First-principles data

Task: estimate the DFT (r2SCAN) result for K2MgHfO4 (space group P2/m, no. 10).
Answer: magnetic moment 0.00 μB per atom

Task: estimate the DFT (r2SCAN) result for monoclinic V2O3.
Answer: magnetic moment 0.00 μB per atom